Compound & Space group & System & Theory & Remark & Result \\
\hline
CeFeCl6 & C2/m & - & r2SCAN+U+rVV10 & - & bulk layer spacing d 5.48 angstrom; shortest interlayer contact 3.65 angstrom \\
half-Heusler TmPtSb & - & Sn dopant on a Sb site & DFT-HSE06 & 4f levels left out & (0/−) defect level above the top of the valence band 0.01 eV; (0/−) defect level below the bottom of the conduction band 0.60 eV \\
alpha-Al2O3 & R-3c & C on O's site next to interstitial Cu & DFT-r2SCAN & the host may rearrange around C_O–Cu_i(-3); a level of C_O–Cu_i may be missing & (−/3−) defect level above the top of the valence band 7.14 eV \\
pyrochlore Gd₂Ru₂O₇ & - & (110) surface, outermost layer half a plane of O, subsurface half a plane of GdRu, half a plane of O and GdRuO₃ & DFT-r2SCAN & - & surface energy σ 1.42 J m-2 \\
NaGaCr₂O₈ & C2/m, #12 & (001) surface, outermost layer half a plane of Na, subsurface O, from the bulk band edges & DFT-r2SCAN & - & EA 3.98 eV \\
MgZrIrIn & F-43m & interstitial H & DFT-HSE06 & - & (+/0) defect level above the top of the valence band 1.09 eV; (+/0) defect level below the bottom of the conduction band 0.01 eV \\
epsilon-Co₃N & - & (0001) surface, outermost layer half a plane of N, subsurface 3 Co & DFT-r2SCAN & - & electron work function 5.20 eV \\
FeCoP & Pnma & (100) surface, ending in Fe over Co & DFT-r2SCAN & - & local magnetic moment of the topmost Fe atoms 2.27 μB \\
4H-SiC & - & Si-on-C antisite defect paired with a native C interstitial & DFT-r2SCAN & - & pair binding energy for (Si_C–Cᵢ)[0] from Si_C[0] + Cᵢ[0] (isolated defects minus complex) 1.18 eV \\
YBO2Se & Cmc21 & B vacancy & r2SCAN with HSE06 band edges & further charges may be stable & no-phonon line energy for hole trapping by the defect in charge state -3 1.85 eV; Franck-Condon shift d_FC for capture of a hole by a center of charge -3 0.94 eV; ⟨ħω⟩ (h⁺ capture, initial q = -3) 14 meV; S (Huang–Rhys, lower bound) for h⁺ capture at q = -3 64.9; classical activation energy for non-radiative capture of a hole by the defect with charge -3 0.22 eV; free-to-bound emission peak (radiative hole capture, initial q = -3) 0.91 eV \\
Co2FeSi & Fm-3m & dilute Ga solute & DFT-r2SCAN & it replaces Si & solution energy referenced to the solute chemical potential at saturation -0.07 eV; change in volume on solute incorporation 1.7 Å³ per solute atom \\
NaSnN & P6₃mc, #186 & - & r2SCAN+rVV10 & - & layer strain upon isolation from the bulk 1.9 %; bulk layer spacing d 5.40 angstrom; shortest interlayer contact 3.36 angstrom \\
Sr₃NiInO₆ & C2/c, #15 & (001) surface, outermost layer half a plane of Ni, subsurface O, from the bulk band edges & r2SCAN+U & - & valence band maximum below the vacuum level 4.99 eV \\
Li2PdO2 & Immm & O vacancy & r2SCAN with HSE06 band edges & further charges may be stable & no-phonon line energy for hole trapping by the defect in charge state -1 2.45 eV; Franck-Condon shift d_FC for capture of a hole by a center of charge -1 0.68 eV; ⟨ħω⟩ (h⁺ capture, initial q = -1) 56 meV; S (Huang–Rhys, lower bound) for h⁺ capture at q = -1 12.3; classical activation energy for non-radiative capture of a hole by the defect with charge -1 1.14 eV; free-to-bound emission peak (radiative hole capture, initial q = -1) 1.77 eV \\
Sr₂GaNbO₆ & I4/m, #87 & F dopant on an O site, site 8h at 0.22 0.28 0, in the growth that favours it most & r2SCAN with HSE06 band edges & further charges may be stable & defect formation energy ΔH_D,q (q = +1, E_F = E_V) -2.54 eV; defect formation energy ΔH_D,q (q = 0, E_F = E_V) 1.46 eV \\
CaTe₂ & Pa3̄, #205 & Te vacancy & DD-RSH-CAM & - & (2+/0) defect level above the top of the valence band 0.42 eV; (2+/0) defect level below the bottom of the conduction band 2.54 eV \\
Cs₂CoO₃ & Cmce, #64 & (001) surface, outermost layer half a plane of O, subsurface Co & r2SCAN+U & - & surface energy σ 0.48 J m-2 \\
Y3Ge7 & Cmmm & (110) surface, ending in half a plane of Ge over Ge and Ge & DFT-r2SCAN & - & vertical relaxation of surface germanium (negative towards the centre of the slab) 0.07 angstrom \\
Ba4In2Te2S5 & P4/mbm & (100) surface, ending in Ba (out of BaS2) over Te, 2 S (out of BaS2) and Ba2In2S & r2SCAN+rVV10 & - & surface energy σ 0.64 J m-2 \\
BaSr₅Te₆ & C2/m, #12 & (111) surface, outermost layer Sr₂Te₂, subsurface BaSrTe₂ & r2SCAN+rVV10 & - & vertical relaxation of surface tellurium (negative towards the centre of the slab) 0.08 angstrom; vertical relaxation of surface strontium (negative towards the centre of the slab) -0.20 angstrom \\
CuHg₂GaS₄ & I4̄, #82 & Li dopant on a Hg site, site 2c at 0 0.5 0.25, in the growth that favours it most & r2SCAN with HSE06 band edges & - & defect formation energy ΔH_D,q (q = +1, E_F = E_V) 1.32 eV; defect formation energy ΔH_D,q (q = 0, E_F = E_V) 0.71 eV; defect formation energy ΔH_D,q (q = -1, E_F = E_V) 0.74 eV \\
corundum-type Mg₄Ta₂O₉ & - & - & DFT-r2SCAN & - & heat of formation -3.10 eV atom⁻¹ \\
β-Ga2Se3 & Cc & self-trapped hole & DFT-r2SCAN & no self-trapped carrier was found & self-trapping energy 0.00 eV \\
Ta₂Sb₂S₇ & Imm2, #44 & H in an interstitial position, in the growth that favours it most & r2SCAN+rVV10 with HSE06 band edges & further charges may be stable & defect formation energy ΔH_D,q (q = +1, E_F = E_V) 0.56 eV; defect formation energy ΔH_D,q (q = -1, E_F = E_V) 1.71 eV \\